Computed values

Task: estimate the r2SCAN+rVV10 result for the reaction Cl* + H* → HCl(g) (recombinative desorption) at two top atoms that face each other across a trough (In-Cl and P-H) on otherwise adsorbate-free InP(110) surface (1.47 nm² cell) (remark: this method missed its lab check on barriers; the saddle may be that of another motion).
Answer: reaction barrier 1.02 eV, activation energy of the reverse reaction starting from the adsorbed products 0.00 eV and overall activation energy, largest rise from any state to a later one, with desorption included 1.38 eV

Q: What does ωB97M-V//ωB97X-D3(BJ) give for an intermediate in the gas-phase exchange of ligands between TaF5 and In(CH3)3 to give Ta(CH3)F4 and In(CH3)2F (singlet, with both the old and the new bonds) (remark: not checked against measurements)?
A: The ΔH(298 K) relative to separated reactants is -74.1 kJ/mol.

Q: What does r2SCAN meta-GGA give for an In atom (bonded to 6 O; 3.26 Å from the defect) at interstitial H (charge -1; as H on metal; nearest metals Ga at 1.9 Å, Ga at 2.0 Å, In at 2.0 Å, Zn at 2.6 Å and In at 3.3 Å) in amorphous In-Ga-Zn-O (In:Ga:Zn = 2:3:1) (remark: such values missed their lab check, which had only other elements; a learned potential made the glass; usually not the lowest form at this charge)?
A: The C_Q (e²qQ/h) of ¹¹⁵In is -285 MHz and the quadrupolar asymmetry is 0.42.

Task: estimate the r2SCAN+rVV10 result for a surface Si atom (bonded to 3 Si, and to C of the adsorbate; 2.0 Å below the adsorbate-free surface's top heavy atom) beside reacted InMe3 (split into C2H6BrIn (with Br from the slab, with no bond to the surface) and CH3 (on Si)) on Si(100)-(2×1):Br with Br–Si–Si–Br dimers (coverage 0.85 per nm²) (remark: other products may be lower).
Answer: smallest bonded Si–Si distance 2.36 Å, maximum Si–Si bond length 2.41 Å and Si(surface)-C(adsorbate) bond distance 1.87 Å

Q: What does DD-PBE0 on HSE06 geometries give for Nb on Hf's site next to interstitial F in monoclinic HfO2 [P21/c] (charge -1, spin 1/2, about C1 symmetry, nucleus: Hf with 7 O at 2.05 to 2.26 Å, 3.42 Å from the atom with the most spin)?
A: The ∫(ρ↑ − ρ↓) dV over the atom's Voronoi cell is 0.006 electrons.

Task: estimate the HSE06 hybrid DFT result for a complex of a vacant O site and an Al-on-Si substitution (Va_O–Al_Si) in low quartz (SiO2) (net spin 0 μB at charge +1 and 1 μB at charge 0, in a metastable form at charge 0) (remark: one charge is never the lowest (negative U); one vibration describes it poorly; from an extrapolated curve; such barriers missed their lab check, and real ones can be far lower).
Answer: ΔEb for electron capture, q = +1 (classical, from potential energy curves along the configuration coordinate) 0.01 eV, Marcus barrier for conduction-band electron capture by the +1 charge state 0.01 eV and non-radiative hole-capture barrier by Marcus theory, starting from charge state 0 2.16 eV

Task: estimate the HSE06 at r2SCAN's lattice result for B on C's site next to B on Si's site in 4H-SiC [P63mc] (4H polytype, charge 0, Cs symmetry).
Answer: average interatomic distance between the defect's B nearest to C and its 3 neighbouring C atoms 1.638 Å and average interatomic distance between the defect's B nearest to Si and its 3 neighbouring Si atoms 1.927 Å

Task: estimate the PBEsol ΔSCF on r2SCAN+rVV10 geometries result for an O atom (bonded to C, and to 2 Mo of the surface; one of 2 alike) of intact adsorbed Co(CO)3(NO) on uncovered (110) face of molybdenum (coverage 0.89 per nm²) (remark: its lab check passed, but had no case like this).
Answer: BE(O 1s) relative to the Fermi edge with single-line experimental calibration 531.54 eV

Q: What does r2SCAN+rVV10//rev-vdW-DF2 give for atomic H adsorbed on Al/Ni-terminated NiAl(110) precovered with 1.2 iPr-dad per nm² (1.64 nm² cell, iPr-dad: 1,4-diisopropyl-1,4-diazabutadiene) (remark: the same calculation in rev-vdW-DF2 missed its lab check on clean surfaces; the clean surface's cell may differ in width)?
A: The change in E_ads with respect to the pristine surface (positive = less strongly bound) is 0.01 eV.

Task: estimate the ωB97M-V//ωB97X-D3(BJ) result for an intermediate in the gas-phase exchange of ligands between AlH(C2H5)2 and BH3 to give AlH2(C2H5) and BH2CH2CH3 (singlet, with both the old and the new bonds) (remark: not checked against measurements).
Answer: ΔH(298 K) relative to separated reactants -143.7 kJ/mol

Task: estimate the r2SCAN meta-GGA result for a suspended (110)-oriented film, 1.3 nm in thickness, of Al3Sc [#221] (9 atomic layers, both faces Al-terminated, with 4.2 F atoms/nm² adsorbed in an ordered layer on the top face).
Answer: geometry-optimised interlayer separation (layers 1 and 2 from the top) 1.376 Å, geometry-optimised interlayer separation (layers 2 and 3 from the top) 1.478 Å and geometry-optimised interlayer separation (layers 3 and 4 from the top) 1.445 Å

Task: estimate the LAK on r2SCAN geometries result for GaSb (F-43m) with P on 3.12% of the Sb sites (5.5×10²⁰ cm⁻³) (periodic array of neutral dopants, at the undoped r2SCAN+rVV10 lattice, no spin-orbit coupling) (remark: not checked against measurements).
Answer: doped-to-undoped conduction band velocity ratio at the filling level for one electron per dopant, corrected for supercell band folding 0.97, spectral weight of the unfolded conduction band at the level corresponding to one electron per dopant 89 %, P-derived fraction of the conduction band (CB) at the nominal Fermi level for one electron per impurity 3.1 % and host CB weight on the substitution site before doping (at EF for one electron per dopant) 1.6 %